Computed values

With hybrid DFT (HSE06), we obtain for CuSiAsSe (R3m) a mean atomic volume of 20.8 Å^3/atom.